Simulation summary

the gas-phase reaction GeCl2(C2H4) → GeCl2 + C2H4 by PBE0-D3(BJ) (remark: a ligand is only loosely held) → shortest Ge-C separation between the reactant's central atom and its leaving ligand 2.720 Å, longest germanium-carbon distance to the departing ligand in the reactant 2.878 Å, overall Wiberg-Mayer bond order between the leaving ligand and the rest of the complex 0.31, q_Bader(LG), reactant (LG = leaving group) 0.09 e, electronic dissociation energy to unrelaxed fragments 39 kJ mol⁻¹
NbSi2 (space group P6222), interstitial Si by r2SCAN + transition-state theory with r2SCAN vibrations (remark: this method missed its lab check on diffusion in compounds) → base-10 logarithm of the c-axis defect diffusivity in cm²/s at 300 °C -6.7
silicon–argon neutral-atom pair in isolation, lowest electronic state found, positive when Ar carries the partial positive charge by scalar-relativistic r2SCAN → dipole moment at a separation of 2.8 Å 1.08 D
fluorine–chromium neutral-atom pair in isolation, lowest state found, referenced to the free atoms by scalar-relativistic PBE0 (remark: not checked against measurements) → potential energy of interaction with the atoms 0.4 Å apart 915.7 eV, potential energy of interaction with the atoms 0.45 Å apart 652.6 eV, potential energy of interaction with the atoms 0.5 Å apart 462.9 eV, potential energy of interaction with the atoms 0.6 Å apart 241.2 eV, potential energy of interaction with the atoms 0.7 Å apart 133.6 eV, potential energy of interaction with the atoms 0.8 Å apart 78.67 eV
Th at the Σ9 symmetric tilt grain boundary with [11̄0] tilt axis and (221) habit plane in fcc Ir, substitutional at the most open Ir site, one solute per 0.89 nm² by r²SCAN (remark: this method missed its lab check) → solute binding energy relative to a substitutional site in bulk Ir, negative if bound -2.37 eV
gaseous Hf(SiMe3)Cl3, name: trichloro(trimethylsilyl)hafnium by ωB97M-V//ωB97X-D3(BJ) → Hf 5d character of the added electron's orbital in the geometry-optimised anion 70 %, Hf 6s character of the added electron's orbital in the geometry-optimised anion 9 %, Cl 3p character of the added electron's orbital in the geometry-optimised anion 8 %, share of the attached electron's orbital in the relaxed anion not accounted for by the isolated atoms' occupied shells 10 %, rms radius of the anion orbital holding the extra electron after geometry relaxation 1.8 Å
the reaction Mo(NH)F5* → Mo(HF)NF4* on Mo/N-terminated β-Mo2N(001) by r2SCAN+rVV10//rev-vdW-DF2 (remark: this method puts whole depositions too far uphill; may include the slab's own magnetism) → ΔE of reaction with adsorbates at infinite separation 0.65 eV
a-InGaZnO (In:Ga:Zn = 2:1:1), O atom (neighbours Zn at 1.99 Å (which has 4 O), Ga at 2.03 Å (5 O), In at 2.13 Å (5 O), In at 2.15 Å (5 O)), quenched structure 1, no defects, broadening of 1 eV, energy axis shifted so the ZnO peak matches experiment by r2SCAN with a full core hole (remark: not checked against measurements; a learned potential made the glass) → O K-edge XANES peak height (absolute cross section, peak 1 of 4) 1.17 Mb, O K-edge XANES peak height (absolute cross section, 2nd of 4 peaks) 0.71 Mb, σ_abs at the 3rd of 4 O K-edge peaks 0.71 Mb, O K-edge XAS peak cross-section (peak 4 of 4) 0.34 Mb
amorphous SiO2 with 4.1 OH per nm², reaction MoOF4 → MoOF3* + F* (opening one of the surface's Si-O bonds), 1.45 nm² cell by r2SCAN+rVV10 (remark: not checked against measurements; one patch of a glass that a learned potential made; the slab has a lower form) → reaction energy with the products still adsorbed, referenced to the separated reactants -1.48 eV
bare (0001) face of ruthenium, reaction HfI4 → HfI4* (between the inhibitors) at a full inhibitor layer of bis(dimethylamino)dimethylsilane (bound by SiMe2(NMe2)2 → SiC6H17N2* + ½ H2; 1.9 per nm²), slab cell with a surface area of 1.57 nm² by r2SCAN+rVV10 (remark: not checked against measurements; the inhibitors move aside, over an unknown barrier) → reaction energy with the products still adsorbed, referenced to the separated reactants -2.79 eV
the reaction star-C4* → CCC* + C* on Al-terminated Al3Ta(110), star-C4: three bare carbon atoms around a fourth by rev-vdW-DF2 (remark: not checked against measurements) → ΔE of reaction with adsorbates at infinite separation -0.41 eV
gas-phase dissociative ionization e⁻ + SnMe3(CH2SiMe3) → SnMe2(CH2SiMe3)⁺ + CH3 + 2 e⁻ by r2SCAN-D4//ωB97X-D3(BJ) (remark: not checked against measurements) → thermodynamic energy threshold E_thr at 0 K 8.71 eV
polar orthorhombic (Pca21) HfO2 with Sc on 6.25% of the cation sites and compensating vacancies on 1.56% of the O sites, stress-free, one quasi-random Hf30Sc2O63 cell by r2SCAN+rVV10 → effective coordination number of scandium 6.2, average bond distance of Sc to its bonded neighbors 2.135 Å, effective coordination number of hafnium 6.7, average bond distance of Hf to its bonded neighbors 2.128 Å, effective coordination number of oxygen 3.4, average bond distance of O to its bonded neighbors 2.127 Å
gas-phase dissociative electron attachment e⁻ + dmbd → CH3C(CH2)C(CH)CH3⁻ + H, parent molecule: 2,3-dimethyl-1,3-butadiene by B2GP-PLYP-D3(BJ)//ωB97X-D3(BJ) (remark: not checked against measurements) → thermodynamic energy threshold E_thr at 0 K 3.71 eV
gas-phase negative ion formation via e⁻ + RhClBr₂ → RhBr₂ + Cl⁻ by CCSD(T)//ωB97X-D3(BJ) (remark: not checked against measurements; a ground state's spin is unsure) → thermodynamic energy threshold E_thr at 0 K -1.25 eV
gas-phase dissociative ionization e⁻ + SbCl2(SMe) → SbCl(SMe) + Cl⁺ + 2 e⁻ by ωB97M-V//ωB97X-D3(BJ) (remark: not checked against measurements) → thermodynamic energy threshold E_thr at 0 K 16.37 eV
SrPdSn₃ (space group No. 107), r2SCAN lattice parameters and atomic positions by PBEsol → average Fermi velocity 8.00 ×10⁵ m/s
α-Al2O3 (space group R-3c), In on Al's site, charge +1, spin 1/2, about C1 symmetry, nucleus: O with 4 Al at 1.89 to 2.10 Å, 2.39 Å from the atom with the most spin by r2SCAN on HSE06 geometries (remark: in a test radical the isotropic part was over 25% off the all-electron value) → ¹⁷O hyperfine coupling (A_xx + A_yy + A_zz)/3 -47.5 MHz, anisotropic part b of the ¹⁷O hyperfine interaction (A∥ = a_iso + 2b) -51.2 MHz
clean Si(001)-2×1, strained by −3.0% in its plane, reaction Bi (second layer) + Si (top layer) → Bi (top layer) + Si (second layer) (direct exchange between the top two layers; the two bonded atoms swap places directly, with no adatom or vacancy to help), 2.22 nm² cell by RPBE//r2SCAN+rVV10 (remark: not checked against measurements) → reaction energy ΔE -1.70 eV
Ag substituting for Ti in amorphous Ti₄₂Si₈N₅₀, mean of the per-site values by PBEsol on r2SCAN geometries (remark: not checked against measurements; a learned potential made the glass; sites were chosen for an easy hop of the host's atom) → barrier to jump into a neighbouring Ti vacancy 0.24 eV
a-Si₃N₄ with 4.3 NH₂/nm² and 4.3 NH/nm², reaction NH2* + BuCCH → C6H9* + NH3 (BuCCH = 1-hexyne), cell footprint 1.16 nm², gas pressure set to 10 Pa by transition-state theory on rev-vdW-DF2//r2SCAN+rVV10 (remark: this method missed its lab check on sticking probabilities; its edge-sharing tetrahedra may be unusually reactive; one patch of a glass that a learned potential made; the slab has a lower form; with estimated vibrations) → base-10 logarithm of the unimolecular rate constant from the adsorbed state in s⁻¹ at 250 °C -6.0
aqueous conversion of [Y(HO2)2(H2O)5]⁺ (capped square antiprismatic, singlet, ligand bound by 2 O and 2 OH, protonated at coordinated O ×2) to [Y(HO2)2(H2O)6]⁺ (capped square antiprismatic, singlet, ligand bound by 2 O and 1 OH, protonated at O and coordinated O), balanced by liquid water; ligand, in any protonation state: peroxide by ωB97M-V/SMD//B3LYP-D4 with 12 explicit outer waters and a learned potential's vibrations (remark: not checked against measurements; unsure by about 10 kJ/mol) → standard free energy change ΔG° at 25 °C 17.0 kJ mol⁻¹
loss of N₂ from Ni(CO)(N₂) to give Ni(CO) in the gas phase by CCSD(T)//ωB97X-D3(BJ) (remark: not checked against measurements; some of this molecule's thresholds have a large triples correction) → 0 K bond dissociation energy 1.17 eV
3C-SiC (space group F-43m), Ge on C's site, charge +2, 2 unpaired electrons, no free-carrier scattering, 1e20 defects/cm³ by PBEsol (partly with r2SCAN force constants) + T-matrix and Boltzmann transport (remark: the same calculation in r2SCAN missed its lab check on dopants that give free carriers; the defect's scattering is probably a little low; leaves out scattering by the defect's spin or reorientation; may not be converged in the phonon mesh; rough, as its electronic state depends on the k-points) → lattice thermal conductivity at 300 K with a boundary scattering length of 20 nm 26.5 W/m-K, lattice thermal conductivity at 300 K with a boundary scattering length of 100 nm 52.4 W/m-K, lattice thermal conductivity at 300 K with a boundary scattering length of 1000 nm 81.6 W/m-K